First-principles data

| crystal | system | theory | remark | result |
|---|---|---|---|---|
| bilayer α-In$_2$Se$_3$ with oppositely polarized layers (tetrahedral sides outward) in AbBcA BaCcB registry | strain: -1% biaxial, stacking order: bottom → top, anions: uppercase | rev-vdW-DF2 | not checked against measurements; a layer's own planes slip at some shifts, so it may keep its form only by symmetry | electrostatic potential step (vacuum above minus below) 30.7 mV; interlayer shear mode of rigid layers 12.7 cm-1; interlayer breathing mode of rigid layers 22.0 cm-1; mean electrostatic potential at the upper layer's atoms minus the lower's 31.0 mV |
| bilayer of WSSe (Se-W-S from the bottom) on MoSe2 midway between AbA BcB and AbA CaC stacking | stacking notation starts at the bottom, capitals mark anions, common in-plane lattice imposed on the layers | HSE06-D3(BJ) on r2SCAN+rVV10 geometries | not checked against measurements | electrostatic potential step (vacuum above minus below) -710.2 mV |
| an antiparallel bilayer of SnS2 on HfS2 midway between AbC AcB and AbC BaC stacking | sites lettered from the bottom, anions in capitals, strained to a common lattice | HSE06-D3(BJ) on r2SCAN+rVV10 geometries | not checked against measurements | electrostatic potential step (vacuum above minus below) -2.1 mV |
| a 4-layer stack of GaSe in AbbA BccB CaaC AbbA stacking | sites lettered from the bottom, anions in capitals | HSE06-D3(BJ) on r2SCAN+rVV10 geometries | not checked against measurements | electrostatic potential step (vacuum above minus below) -46.5 mV; out-of-plane 2D polarization (positive upward) -0.412 pC/m |
| antiparallel-stacked HfSe$_2$ bilayer in the AbC AcB configuration | strain: -4% biaxial, stacking order: bottom → top, anions: uppercase | HSE06-D3(BJ) on r2SCAN+rVV10 geometries | not checked against measurements | electrostatic potential step (vacuum above minus below) 73.8 mV |
| a 5-layer stack of WSe2 in AbA BcB CaC BcB CbC stacking | sites lettered from the bottom, anions in capitals | HSE06-D3(BJ) on r2SCAN+rVV10 geometries | not checked against measurements | electrostatic potential step (vacuum above minus below) -45.3 mV; out-of-plane 2D polarization (positive upward) -0.401 pC/m |
| 5-layer stack of WS2 in AbA BcB CaC AcA BaB stacking | stacking order: bottom → top, anions: uppercase | HSE06-D3(BJ) on r2SCAN+rVV10 geometries | not checked against measurements | electrostatic potential step (vacuum above minus below) -49.7 mV; out-of-plane 2D polarization (positive upward) -0.440 pC/m |
| parallel heterobilayer of PtSe$_2$ on GaSe with AbbA CaB stacking | stacking notation starts at the bottom, capitals mark anions, common in-plane lattice imposed on the layers | optB86b-vdW | not checked against measurements | electrostatic potential step (vacuum above minus below) -115.1 mV; interlayer shear mode of rigid layers 14.6 cm-1; interlayer breathing mode of rigid layers 25.4 cm-1 |
| a bilayer of H-WSTe (S-W-Te from the bottom) on WSe2 in AbA AcA stacking | sites lettered from the bottom, anions in capitals, strained to a common lattice | HSE06-D3(BJ) on r2SCAN+rVV10 geometries | not checked against measurements | electrostatic potential step (vacuum above minus below) 1487.4 mV |
| antiparallel bilayer of HfSe2 on ZrSe2 midway between AbC AcB and AbC BaC stacking | stacking notation starts at the bottom, capitals mark anions, common in-plane lattice imposed on the layers | rev-vdW-DF2 | not checked against measurements | electrostatic potential step (vacuum above minus below) 39.9 mV |
| antiparallel ZrS$_2$/GaSe heterobilayer with AbbA CbA stacking (ZrS$_2$ on top) | stacking notation starts at the bottom, capitals mark anions, common in-plane lattice imposed on the layers | rev-vdW-DF2 | not checked against measurements | electrostatic potential step (vacuum above minus below) -73.2 mV; interlayer shear mode of rigid layers 17.6 cm-1; interlayer breathing mode of rigid layers 33.1 cm-1 |
| rhombohedral-stacked MoS$_2$ bilayer in the AbA BcB configuration | strain: -4% biaxial, stacking order: bottom → top, anions: uppercase | HSE06-D3(BJ) on r2SCAN+rVV10 geometries | not checked against measurements | electrostatic potential step (vacuum above minus below) -37.7 mV |